compound, case, theory, remark, areal density of Hf(film)–Nb(electrode) contacts [per nm²], closest Hf(film)···Nb(electrode) contact [Å], "average Hf–Nb contact length (Hf in the film, Nb in the electrode) [Å]"
shorted capacitor of polar (Pca21) Hf0.5Zr0.5O2 (001) on Ti-ended TiN(111) and under Nb-ended NbN(111), "8 cation planes thick, ordered alloy, rock-salt TiN and rock-salt NbN strained to fit the film, abrupt single-domain model, polarization counted from cubic fluorite, polarized away from the top interface, at the interface that the polarization points away from", r2SCAN+rVV10, not checked against measurements; an electrode reconstructed; the film became distorted at an interface, 11.4, 2.98, 3.40